MnSb4Se7 (C2/m, No. 12), ↑↑↓ spin order / PBEsol / net magnetic moment μ 0.1 Bohr magnetons per atom
C7H6ClN3O4S2 (P1, No. 1) / HSE06+D3 / d_max from O to its first coordination shell 1.427 Å